DFT results

compound	symmetry	case	method	remark	result
rhombohedral LaAlO3	R-3c	vacancy of Al next to a vacancy of O, charge -3	DFT-r2SCAN	such values missed their lab check, which had only other elements	initial-state La 3d core-level binding energy shift relative to the pristine crystal for an atom 2.6 Å from the defect center -0.50 eV; La 3d ΔBE (initial state, defective minus perfect crystal, 2-atom average at 2.7 Å from the defect center) -0.62 eV; initial-state La 3d core-level binding energy shift relative to the pristine crystal for an atom 2.8 Å from the defect center -0.72 eV; initial-state Al 2p core-level binding energy shift relative to the pristine crystal for an atom 2.8 Å from the defect center -0.44 eV; La 3d ΔBE (initial state, defective minus perfect crystal, 2-atom average at 3.7 Å from the defect center) -0.35 eV
hexagonal La2O3	-	substitutional Ge on the La site adjacent to substitutional Zr on the La site, charge -2	DFT-r2SCAN	such values missed their lab check, which had only other elements	La 3d binding energy shift from the defect-free crystal in the initial-state approximation, for one atom 3.0 Å from the defect centre (lower value of 2 site types at this distance) 0.16 eV; initial-state La 3d core-level binding energy shift relative to the pristine crystal for an atom 3.0 Å from the defect center (higher value of 2 inequivalent site types at that distance) 0.22 eV; initial-state La 3d core-level binding energy shift relative to the pristine crystal for an atom 4.4 Å from the defect center -0.40 eV; initial-state La 3d core-level binding energy shift relative to the pristine crystal for an atom 4.9 Å from the defect center -0.33 eV; initial-state La 3d core-level binding energy shift relative to the pristine crystal for an atom 5.0 Å from the defect center -0.27 eV